Simulation summary

otherwise H-passivated Si(001)-2×1 surface with rebonded SB steps, reaction Si2H6(g) → SiH3* + SiH3* (dissociative adsorption) at the two atoms of the upper terrace's last dimer (bare Si and bare Si), periodic surface cell, 4.73 nm² / r2SCAN+rVV10 (remark: not checked against measurements) / E_ads of the unreacted molecule (negative = bound) -0.34 eV / reaction energy from separated reactants to product -2.53 eV
F-terminated α-cristobalite SiO2(101) (4.9 F nm⁻²), etch step (*O)SiF3 + HCl(g) → *OH + SiClF3(g) (HCl breaking the last Si-O back bond; once the site has reacted with 2 HF), supercell cross-section 1.63 nm² / HSE06-D3(BJ)//r2SCAN+rVV10 (remark: not checked against measurements) / adsorption energy ΔE_ads of the unreacted species (more negative = more strongly bound) -0.27 eV / ΔE (separated reactants → separated products) 0.46 eV / reaction energy from separated reactants to separated products at the most favorable site found 0.35 eV / adsorbed product complex energy with respect to the isolated reactants 0.05 eV / energy required to desorb the volatile reaction product 0.41 eV